Computed values

At the r²SCAN level, trigonal PbLa4Ti4O15 (#165) shows a calculated energy band gap of 2.91 eV.